First-principles data

At the PET-OMat-S (machine-learned potential) level, trigonal RhCo4Ni (space group No. 156) shows a heat of formation of 0.06 eV/atom.
According to HSE06@PBE, orthorhombic gallium dichloride (space group No. 52) (+1.5% biaxial strain parallel to (001)) has a computed direct gap Eg,dir of 4.683 eV.
At the PBE+U level, Y2MnVO6 (space group P21/c) shows a volume of 11.7 A^3/atom.
According to r2SCAN, tetragonal BaAg2O2 (space group No. 141) has an orientationally averaged effective hole mass (harmonic average) of 0.670 m_e.
As measured, unstrained SiC (phase not stated) has a band gap of 3.0 eV (indirect). According to PBE, 14H-SiC (space group P3m1) (+1.5% biaxial strain in the (10-10) plane, other dimensions held) has a computed band gap of 1.67 eV.
At the PBE+D3(BJ) level, rhombohedral BiSb3Te6 (space group No. 160) (+0.5% uniaxial strain parallel to [1-100]) shows an elastic strain energy of 0.123 meV per atom and a σ_uniaxial (tensile > 0) of 0.259 GPa.
At the SevenNet-l3i5 (machine-learned potential) level, Sr3Ti2NbO9 (space group P4/mmm) shows a wavenumber of the lowest-lying optical phonon at the Brillouin zone centre (negative if imaginary) of 66.72 cm^-1.
According to LDA, CuAl2-type chromium diantimonide (space group No. 140) (alternating spin-up and spin-down (100) planes) (remark: doubtful: it includes the strain energy of another functional's geometry) has an energy difference ΔE relative to the ferromagnetically initialised solution of 71.24 meV per Cr atom.